Crystal	System	Functional	Remark	pre-reaction adsorption energy, negative for a bound state [eV]	ΔE from the separated reactants to the product [eV]	ΔE_rxn (separated reactants → product, most favourable site found) [eV]
Si(100)-(2×1) bearing one H and one OH per dimer, with the OH groups lined up along one side of the row	etch step (*Si)2(*SiH)Si(OH) + HCl(g) → (*Si)2SiCl(OH) + *SiH2 (HCl breaking the Si-Si dimer bond), surface area of 1.18 nm² per cell	ωB97M-V//r2SCAN+rVV10	not checked against measurements	-0.44	-1.08	-1.17